HSE06-D3//r2SCAN+rVV10 predicts that hydroxylated β-Ga2O3(010) (5.8 terminal + 5.8 bridging OH per nm²) with adsorbed NH3 (molecular adsorbate, areal density 0.73 nm⁻²) (remark: not checked against measurements) has an adsorption energy E_ads (negative = exothermic) of -1.09 eV.
transition-state theory on optB88-vdW//r2SCAN+rVV10 predicts that the reaction Ru(tmm)(CO)3 → Ru(tmm)(CO)2* + CO (Ru(tmm)(CO)3 = tricarbonyl(trimethylenemethane)ruthenium) at a full inhibitor layer of (dimethylamino)trimethylsilane (bound by SiMe3(NMe2) + H* → SiC3H9* + C2H7N; 3.4 per nm²), less one molecule per cell, on amorphous InGaZnO4 with 6.9 OH per nm² (1.16 nm² cell, gas at 10 Pa) (remark: not checked against measurements; from a constrained structure, not a true saddle; one patch of a glass that a learned potential made; the slab has a lower form; with estimated vibrations) has an Arrhenius parameter E_a for the rate constant from the adsorbed state at 250 °C of 2.39 eV, a log10 of the first-order rate constant for reaction of the adsorbed species, in s⁻¹, at 250 °C of -9.9, a log10 of the reverse rate constant in s⁻¹ at 250 °C of 10.7 and a log10 of the reactive sticking coefficient at 250 °C of -21.2.
BEEF-vdW on rescaled rev-vdW-DF2 geometries gives Mo in place of one W atom 3.1 Å below the W(100) surface (remark: the same calculation in rev-vdW-DF2 missed its lab check on pure metals) a substitution energy of Mo for W relative to bulk Mo and bulk W of -0.02 eV and a solute segregation energy (zero at the corresponding site 4.6 Å deep, negative where this site is more stable) of 0.02 eV.
B2GP-PLYP-D3(BJ)//ωB97X-D3(BJ) gives gaseous SbI (name: antimony monoiodide) (remark: not checked against measurements; probably a little low, as the bonds to iodine come out too short) a vertical electron affinity of 1.45 eV and an E(neutral) − E(anion) at the anion's equilibrium geometry of 1.59 eV.
r2SCAN+rVV10 predicts that one Sn atom on free-standing monolayer 1H-MoS2 with one S vacancy in the upper face (remark: this method missed its lab check) has an E_sheet + E_free atom − E_sheet+atom at the most stable site of 3.44 eV, a saddle-point energy for permeation relative to the free atom of 3.68 eV, a ΔE at the most stable site vs. bulk Sn of -0.05 eV, an energy at the through-sheet saddle point with respect to bulk tin of 7.08 eV, an energy at the global minimum site vs. adatom on the pristine sheet of -2.25 eV and a transition-state energy for passing through the sheet, relative to an adatom on the pristine sheet of 4.87 eV.
PBEsol on r2SCAN+rVV10 geometries gives rutile TiO2 with 1 Al for Ti and 1 interstitial H in 8 formula units (lowest arrangement found, (101) film clamped to the lattice of MoO2, space group P1, the ideal rutile cell's axes) (remark: this method missed its lab check; for one orientation of the dopants) an electronic contribution to the permittivity along a of 5.74, a b-axis optical permittivity of 5.85 and an optical dielectric constant along the c axis of 7.21.
ωB97M-V/SMD//B3LYP-D4 predicts that the attack of HF(aq) that breaks the Si–N bond of Si(OH)2F-NHSiH3 (a cluster representing silicon nitride) (explicit solvation by 3 further H2O, 1 mol dm⁻³ etchant, by an associative mechanism) (remark: this method missed its lab check; ωB97M-V's Si-N barriers are far below those from measured etch rates) has an overall free-energy barrier ΔG‡ (25 °C, largest climb from the reactants or any earlier minimum) of 40.9 kJ mol⁻¹, a log10(k_Eyring/s⁻¹) per bond at 25 °C with 1 mol/L etchant of 5.6 and an Eyring log(k_2/M⁻¹ s⁻¹) per bond at 25 °C and infinite dilution of 5.6.
r²SCAN predicts that interstitial O solute at the asymmetric Σ17 grain boundary in fluorite-phase CoSi2 with boundary planes (1 -5 5) and (-7 -1 1) and misorientation angle 61.9° (MLIP stability rank 3/77 (rank 1 most stable), solute coverage 0.99 atoms/nm²) (remark: not checked against measurements; may depend on the cell's size) has a segregation energy with the solute's ground-state site in bulk CoSi2 taken as zero (negative when bound) of -1.37 eV.
RPBE//r2SCAN+rVV10 gives the reaction F(g) → F(surface) on Mo(110) surface carrying 10.7 adsorbed fluorine atoms per nm², with no termination before adsorption (lateral cell area of 0.84 nm²) (remark: r2SCAN+rVV10 missed its lab check) a mean ΔE_rxn from zero up to this coverage of -4.62 eV.
harmonic transition-state theory on optB88-vdW//rev-vdW-DF2 gives CCCC* → CCC* + C* on Rh(211) (remark: the same calculation in rev-vdW-DF2 missed its lab check on barriers) a log10 k_fwd (s⁻¹) at 200 °C of 1.3, a log10 k_fwd (s⁻¹) at 300 °C of 3.4, a log10 k_fwd (s⁻¹) at 400 °C of 4.9 and a log10(k_rev/s⁻¹) at 300 °C, per site at unit coverages of 0.6.
r²SCAN predicts that a Zn atom (bonded to 5 O; 2.45 Å from the defect) at interstitial H (charge +1; as a hydroxyl; nearest metals Zn at 2.5 Å, Zn at 2.5 Å, Zn at 2.5 Å, In at 2.6 Å and Zn at 3.1 Å) in amorphous indium gallium zinc oxide with an atomic ratio of In:Ga:Zn = 1:3:6 (remark: such values missed their lab check; a learned potential made the glass) has a QCC C_Q for Zn-67 of 12.4 MHz and a quadrupolar asymmetry parameter η_Q of 0.26.
LAK on r2SCAN geometries predicts that an O atom (bonded to 2 Ga and 1 Zn at 1.84 to 2.00 Å) (the lower in coupling of 2 such) in amorphous indium gallium zinc oxide with an atomic ratio of In:Ga:Zn = 1:1:2 (melt-quench model no. 5, without defects) (remark: such values missed their lab check; a learned potential made the glass) has a C_Q (e²qQ/h) of ¹⁷O of 4.93 MHz.